Q: What does r2SCAN+rVV10 give for the reaction O-In(NMe2)2* + H2O → O-In(NMe2)(OH)* + HNMe2 (co-reactant's ligand exchange; following O-H* + In(NMe2)3 → O-In(NMe2)2* + HNMe2; the grafted In is bonded to one O and one OH of the surface) on α-cristobalite SiO2(101) with 4.9 single silanols per nm² (1.63 nm² cell) (remark: this method missed its lab check on barriers; a barrierless path may exist; a lower path may exist; the starting surface has a lower form)?
A: The activation energy E$_{a}$ measured from the adsorbed state is 0.15 eV, the energy of the transition state with respect to the infinitely separated reactants is -0.66 eV, the back-reaction barrier from the surface-bound products is 0.44 eV and the overall barrier E$_{b}$ (biggest climb from any state to a downstream state, up to and including desorption) is 0.92 eV.